First-principles data

compound	system	functional	remark	result
near-interface H_i at the Al0.25Ga0.75N(0001)/Al2O3 interface	5.0 Å into amorphous Al2O3 from interface 1, Ga face (0001) of Al0.25Ga0.75N against Al2O3, bonded to 1 O at charge +1 and to 2 Al at charge -1	HSE	one site in one model; the H stays a proton, with its electrons on the stack's own atoms; this method missed its lab check	isotropic 27Al hyperfine splitting constant of the atom bearing the most spin density, in the 0 charge state 366.4 MHz
a free-standing (001) film of 6 cation layers cut from anatase (I41/amd) TiO2	2×2 cell, with 3 NH3 taken up on each face per 57 Å² cell	PBEsol on r²SCAN+rVV10 geometries	not checked against measurements; these methods wrongly put other TiO2 phases below rutile	energy relative to bulk rutile (P42/mnm) and isolated NH3 at 0 K 47.9 meV per cation; ΔE_bulk of the parent crystal vs. rutile (P42/mnm) -63.4 meV per cation